Computed values

Within PBEsol, Y4ScAlN6 (space group C2/m) (remark: doubtful: the cell and its end members may not have kept one structure) is found to have an energy of mixing from Y2ScN3 and Y2AlN3 in the Immm structure of 16.51 meV/atom.